crystal	system	theory	remark	shift of the top interface's electron barrier from the stoichiometric interface's [eV]
short-circuited TiN(111)/Hf0.5Zr0.5O2(001)/TiN(111) capacitor with a polar Pca2_1 film and Ti-terminated electrodes	8 cation planes thick, ordered alloy, rock-salt TiN strained to fit the film, abrupt single-domain model, polarization counted from cubic fluorite, with 1/2 O removed and 1/2 N added for each outermost cation at its top interface, polarized away from the top interface	LDA on r2SCAN+rVV10 geometries	not checked against measurements; the film became distorted at an interface; the reference film became distorted at an interface	0.18